Simulation summary

| formula | system | method | remark | thermochemical threshold energy at 0 K [eV] |
|---|---|---|---|---|
| gas-phase EI fragmentation N2H2 + e⁻ → [NH]⁺ + NH + 2e⁻ | parent molecule: diazene | B2GP-PLYP-D3(BJ)//ωB97X-D3(BJ) | this method's mean absolute error is over its lab check's limit; a ground state's spin is unsure | 18.56 |
| reaction Zr(GeH3)Cl3(g) + e⁻ → Zr(GeH3)Cl2(g) + Cl⁻(g) | - | PBE0-D3(BJ)//ωB97X-D3(BJ) | not checked against measurements | 1.55 |